1. RuO4 in P-43n: r²SCAN+rVV10 harmonic average of the effective mass of holes over crystal directions 3.465 m_e
2. tetragonal bismuth antimonate in I4₁/a, #88: PBE harmonic average of the effective mass of holes over crystal directions 1.497 m_e
3. orthorhombic ordered Ba₀.₅Sr₀.₅ZrO₃ in Amm2, #38: PBEsol (remark: doubtful) harmonic average of the effective mass of holes over crystal directions 1.311 m_e
4. orthorhombic Sc₅InN₆ in Cmmm, #65: PBE (remark: doubtful) harmonic average of the effective mass of holes over crystal directions 0.501 m_e
5. tetragonal germanium diselenide in I4̄2d, #122: r2SCAN harmonic average of the effective mass of holes over crystal directions 0.524 m_e
6. trigonal Sr₂H₃I in P3̄m1, #164, uniaxially strained by +1% along [11̄00]: r2SCAN harmonic average of the effective mass of holes over crystal directions 0.375 m_e
7. monoclinic SnMgO₂ in P2₁/m, #11, -1% (001) biaxial strain: PBEsol harmonic average of the effective mass of holes over crystal directions 1.228 m_e, total energy per atom referenced to zero strain 0.764 meV per atom, mean biaxial stress (tension positive) -0.588 GPa
8. Sr3ZrHfTiO9 in Amm2, at 5 GPa: PBEsol harmonic average of the effective mass of holes over crystal directions 1.280 m_e